Computed values

formula, space group, system, theory, remark, result
ordered BeZn₀.₅Cd₀.₅O₂, "Pm, #6", -0.5% uniaxial strain parallel to [100], MACE-MPA-0 (machine-learned potential), -, energy relative to the unstrained structure 0.110 meV/atom; uniaxial tensile stress (negative in compression) -0.733 GPa
EuSrSeTe, R3m, -1.5% uniaxial strain along [0001], MACE-MPA-0 (machine-learned potential), -, energy relative to the unstrained structure 1.162 meV/atom; uniaxial tensile stress (negative in compression) -0.731 GPa
quartz (silicon dioxide), "P3₂21, #154", "+2.4% biaxial strain in (10-10), no Poisson relaxation", rigid-ion Morse (force field), -, energy relative to the unstrained structure 4.593 meV/atom; ⟨σ∥⟩ (tension positive) 2.282 GPa
CaCdO2, P4/mmm, +1.2% biaxial strain in the (001) plane, PBE, -, energy relative to the unstrained structure 2.372 meV/atom; ⟨σ∥⟩ (tension positive) 2.336 GPa
α-GeSe, Pnma, "-2.4% biaxial strain in the (100) plane, other dimensions held", rev-vdW-DF2, -, energy relative to the unstrained structure 9.675 meV/atom; ⟨σ∥⟩ (tension positive) -2.839 GPa
ordered Sc₀.₇₅In₀.₂₅N, "R-3m, #166", -0.75% uniaxial strain parallel to [1-100], PBE, -, energy relative to the unstrained structure 0.765 meV/atom; uniaxial tensile stress (negative in compression) -2.590 GPa
W2MoSi6, C222, "+1.6% biaxial strain in the (100) plane, other dimensions held", r²SCAN, -, energy relative to the unstrained structure 11.88 meV/atom; ⟨σ∥⟩ (tension positive) 8.696 GPa
NiFeMn, "Imm2, #44", "(001) biaxial strain, ε = +2.4%", MACE-MPA-0 (machine-learned potential), -, energy relative to the unstrained structure 11.16 meV/atom; ⟨σ∥⟩ (tension positive) 6.328 GPa
W2Mo, P-3m1, -1.5% biaxial strain in the (0001) plane, PBEsol, doubtful, energy relative to the unstrained structure 12.51 meV/atom
VSeTe, -, "sheet, -1% biaxial strain in its plane", SevenNet-l3i5 (machine-learned potential), -, energy relative to the unstrained structure 1.893 meV/atom; average in-plane stress (tensile positive) -0.884 N/m
PdTa2S5Se, -, "sheet, +3% uniaxial strain along a shortest lattice vector", PET-OMAD-S (machine-learned potential), -, energy relative to the unstrained structure 8.627 meV/atom; uniaxial stress as force per unit width (positive for tension) 2.741 N/m
GeSi2, C2/m, -1.5% biaxial strain in the (001) plane, GFN1-xTB (tight binding), -, energy relative to the unstrained structure 5.537 meV/atom; ⟨σ∥⟩ (tension positive) -2.667 GPa
Al₂GaN₃, "Cm, #8", "uniaxial [100] strain of +3%, laterally clamped", PET-MAD-S 1.6 (machine-learned potential), -, energy relative to the unstrained structure 10.51 meV/atom; uniaxial tensile stress (negative in compression) 10.17 GPa
In5P2Sb3, R3m, -1.5% biaxial strain in the (11-20) plane, PET-MAD-S 1.6+D3(BJ) (machine-learned potential), -, energy relative to the unstrained structure 4.149 meV/atom; ⟨σ∥⟩ (tension positive) -1.466 GPa
NiCo₂RuSi₈, "Pmmm, #47", "(001) biaxial strain, ε = -0.75%", r²SCAN, doubtful, energy relative to the unstrained structure 1.295 meV/atom
α-BiB3O6, C2, +0.75% biaxial strain in the (100) plane, PET-MAD-S 1.6 (machine-learned potential), doubtful: it relaxed to a cell whose proportions differ from the given one's by over 8%, energy relative to the unstrained structure 0.282 meV/atom; ⟨σ∥⟩ (tension positive) 0.527 GPa
copper diphosphide, "P2₁/c, #14", "[010], [001] shear strain component = +0.75%", PET-OMat-S (machine-learned potential), -, energy relative to the unstrained structure 0.191 meV/atom; shear stress σs 0.483 GPa
ScInN2, C2/m, +1.6% biaxial strain in the (001) plane, PBE, -, energy relative to the unstrained structure 5.912 meV/atom; ⟨σ∥⟩ (tension positive) 4.811 GPa
Cd2PI, R3m, "-1.5% biaxial strain in the (0001) plane, other dimensions held", PBE+D3(BJ), -, energy relative to the unstrained structure 5.306 meV/atom; ⟨σ∥⟩ (tension positive) -1.668 GPa
Ga₇P₄As₃, "R3, #146", "+1% biaxial strain in (0001), no Poisson relaxation", PBEsol, -, energy relative to the unstrained structure 2.578 meV/atom; ⟨σ∥⟩ (tension positive) 1.893 GPa
Li2LuCl5, I4/m, "-2.25% uniaxial strain along [110], other dimensions held", WC, -, energy relative to the unstrained structure 1.304 meV/atom; uniaxial tensile stress (negative in compression) -0.858 GPa
Au₂PdPt, "P2/m, #10", -0.75% uniaxial strain parallel to [100], PBEsol, -, energy relative to the unstrained structure 0.455 meV/atom; uniaxial tensile stress (negative in compression) -1.335 GPa
NaAuC2N2, R-3, +0.5% biaxial strain in the (0001) plane, SevenNet-l3i5 (machine-learned potential), -, energy relative to the unstrained structure 0.067 meV/atom; ⟨σ∥⟩ (tension positive) 0.117 GPa
strontium stannate, "Imma, #74", "-4.5% biaxial strain in (001), no Poisson relaxation", rigid-ion Morse (force field), -, energy relative to the unstrained structure 66.50 meV/atom; ⟨σ∥⟩ (tension positive) -19.67 GPa